cubic Ba2BiGaO6 in Fm-3m, neutral Bi vacancy, Bi-rich by r2SCAN -> defect formation enthalpy ΔH_f 7.97 eV
Cu5Nb4O12 in C2/m, neutral O vacancy, O-rich by r2SCAN -> defect formation enthalpy ΔH_f 4.34 eV
trigonal ScBeAlC2 in P3m1, neutral Be vacancy, Be-rich by r2SCAN -> defect formation enthalpy ΔH_f 1.93 eV
Mg2PtSi in P63/mmc, neutral Mg vacancy, Mg-rich by r2SCAN -> defect formation enthalpy ΔH_f -0.56 eV